{"compound": "half-Heusler BiDyPt", "system": "interstitial F", "method": "r2SCAN", "remark": "4f moments left out", "interstitial fluorine binding energy [eV]": 3.48, "ΔV on adding one F atom [Å3]": 4.0, "M_tot(host cell + one F atom) − M_tot(host cell) [Bohr magnetons]": 0.00}
{"compound": "Zr3Zn2O", "space_group": "P4132", "system": "interstitial F", "method": "r2SCAN", "interstitial fluorine binding energy [eV]": 2.65, "ΔV on adding one F atom [Å3]": 12.1, "M_tot(host cell + one F atom) − M_tot(host cell) [Bohr magnetons]": -0.86}
{"compound": "Al6NbZr", "space_group": "P4/mmm, #123", "system": "interstitial F", "method": "r2SCAN", "interstitial fluorine binding energy [eV]": 1.53, "ΔV on adding one F atom [Å3]": 12.4, "M_tot(host cell + one F atom) − M_tot(host cell) [Bohr magnetons]": 0.00}
{"compound": "Au2BaZn3", "space_group": "C2/m, #12", "system": "interstitial F", "method": "r2SCAN", "interstitial fluorine binding energy [eV]": 4.91, "ΔV on adding one F atom [Å3]": 10.5, "M_tot(host cell + one F atom) − M_tot(host cell) [Bohr magnetons]": 0.00}